Calculated properties

## monoclinic MoO$_2$(10-1) contact on stannite Cu$_2$CdSnTe$_4$(101)
r2SCAN+rVV10 with HSE06 band edges results
remark: this method failed a lab check: a barrier's change between two metals on one substrate
n-type Schottky barrier: 0.03 eV
p-type Schottky barrier: 0.48 eV

## YS/6H-SiC(000-1) stack
r2SCAN with HSE06 band edges results
remark: this method failed its lab check
n-type Schottky barrier: 2.74 eV
p-type Schottky barrier: 0.17 eV

## Mo$_3$P/Si(111) stack
r2SCAN results
interfacial energy: 0.92 J/m²

## P63/mmc Sm(0001) on F-43m InAs(110)
r2SCAN+rVV10 results
shortest distance across the interface: 2.81 Å
dipole potential step across the interface: -0.82 eV